Simulation summary

gaseous ZrCl3(dmp)⁻, doublet, anion of: trichloro(3-dimethylaminopropyl)zirconium | ωB97X-D3(BJ) | C-Zr-N angle: 74 degrees | smallest Cl-Zr-Cl angle: 100 degrees | largest Cl-Zr-Cl angle: 115 degrees | smallest Cl-Zr-N angle: 83 degrees | largest Cl-Zr-N angle: 158 degrees